First-principles data

GeBiSbSe4 (space group R3m) was studied in DFT (LDA), where its calculated band gap equals 0.20 eV. InGa$_{5}$Se$_{4}$S$_{2}$ (space group Cm) ((100) in-plane biaxial strain of +1.2%) was studied in PBE+D3, where its electron effective mass equals 0.13 electron masses.